Computed values

formula; system; theory; remark; reaction energy of the ligand's uptake [eV]
ZrF₄ (β polymorph), (100) surface; reaction ZrI* + F* + SiI4(g) → ZrI2* + SiFI3(g) at a top Zr atom (originally bonded to 6 F), 1.54 nm² cell; r2SCAN+rVV10; not checked against measurements; -0.18
MnCl₂(101̄4); reaction Mn* + CO(g) → Mn(CO)* at a top Mn atom (originally bonded to 5 Cl), 1.58 nm² cell; RPBE//r2SCAN+rVV10; not checked against measurements; -0.09
fluorinated β-Ga₂O₃(010) with 11.6×10¹⁴ F/cm²; reaction Ga* + F* + CH3COOH(g) → Ga(CH3COO)* + HF(g) at a top Ga atom (originally bonded to 3 F and 2 O), 1.37 nm² cell; r2SCAN+rVV10; "not checked against measurements; the surface is metastable, as it has a lower form"; -1.18
amorphous Al₂O₃ with 7.2×10¹⁴ F atoms/cm²; reaction Al(C2H5)* + F* + Zn(C2H5)2(g) → Al(C2H5)2* + ZnF(C2H5)(g) at a top Al atom (originally bonded to 2 O and 2 F), 1.11 nm² cell; r2SCAN+rVV10; "not checked against measurements; a state may be metastable; one patch of a glass that a learned potential made; the surface is metastable, as it has a lower form"; 1.18
amorphous HfO₂ with 6.7×10¹⁴ F atoms/cm²; reaction Hf(acac)* + F* + Sn(acac)2(g) → Hf(acac)2* + SnF(acac)(g) at a top Hf atom (originally bonded to 5 F and 1 O), 1.19 nm² cell; rev-vdW-DF2//r2SCAN+rVV10; "not checked against measurements; a state may be metastable; crowded by its periodic images; one patch of a glass that a learned potential made; the surface is metastable, as it has a lower form"; -0.23
5-fold site on the ScF₃(100) surface; reaction Sc* + F* + HCOOH(g) → Sc(HCOO)* + HF(g) at a top Sc atom (originally bonded to 5 F), 1.62 nm² cell; r2SCAN+rVV10; not checked against measurements; -0.75
5-fold site on the GaF₃(011̄2) surface; reaction GaCl* + F* + HCl(g) → GaCl2* + HF(g) at a top Ga atom (originally bonded to 5 F), 2.01 nm² cell; HSE06-D3(BJ)//r2SCAN+rVV10; "not checked against measurements; a state may be metastable"; 0.16
fluorinated m-ZrO₂(1̄11) with 18.0 F/nm²; reaction Zr* + F* + H(Me2amd)(g) → Zr(Me2amd)* + HF(g) (Me2amd = N,N'-dimethylacetamidinate) at a top Zr atom (originally bonded to already come out onto the surface, 6.4 Å from its site, and has 6 F), in a rebuilt form of the surface, 1.33 nm² cell; HSE06-D3(BJ)//r2SCAN+rVV10; "not checked against measurements; includes a rearrangement of the surface; the surface has many rebuilt forms, and lower ones may exist; the surface is metastable, as it has a lower form"; -0.34
HfF4(100); reaction Hf(SCH3)* + F* + CH3SH(g) → Hf(SCH3)2* + HF(g) at a top Hf atom (originally bonded to 6 F), 1.52 nm² cell; rev-vdW-DF2//r2SCAN+rVV10; "not checked against measurements; a state may be metastable"; 0.80
LaF₃(0001); reaction La* + F* + H2O(g) → La(OH)* + HF(g) at a top La atom (originally bonded to 9 F), 1.33 nm² cell; r2SCAN+rVV10; not checked against measurements; 0.63
amorphous HfOF₂ (a-HfOF₂); reaction Hf(CH3)* + F* + Al(CH3)3(g) → Hf(CH3)2* + AlF(CH3)2(g) at a top Hf atom (originally bonded to 6 F), 1.39 nm² cell; RPBE//r2SCAN+rVV10; "not checked against measurements; one site of one small amorphous model"; 1.32
fivefold-coordinated site on the α-AlF₃ (011̄2) surface; reaction Al* + F* + SiH4(g) → AlH* + SiH3F(g) at a top Al atom (originally bonded to 5 F), 1.92 nm² cell; r2SCAN+rVV10; "not checked against measurements; a state may be metastable"; 1.23
Cu(111) with an adatom; reaction Cu(CH3COO)* + CH3COOH(g) → Cu(CH3COO)2* + 0.5 H2(g) at the added Cu atom (originally bonded to 3 Cu), 1.37 nm² cell; rev-vdW-DF2//r2SCAN+rVV10; not checked against measurements; -0.53
Y₂O₃(111) (bixbyite, Ia-3, fluorinated surface, 3.1 F/nm²); reaction Y(CH3)* + F* + Al(CH3)3(g) → Y(CH3)2* + AlF(CH3)2(g) at a top Y atom (originally bonded to 3 O and 3 F), 1.94 nm² cell; ωB97M-V//r2SCAN+rVV10; "not checked against measurements; a state may be metastable"; 0.89
InF₃(011̄2); reaction In* + F* + Hhfac(g) → In(hfac)* + HF(g) at a top In atom (originally bonded to 6 F), 1.17 nm² cell; RPBE//r2SCAN+rVV10; not checked against measurements; 0.58
bare MgO(100) surface; reaction Mg* + CF3COOH(g) → Mg(CF3COO)* + H* (on O) at a top Mg atom (originally bonded to 5 O), 1.41 nm² cell; ωB97M-V//r2SCAN+rVV10; not checked against measurements; -2.00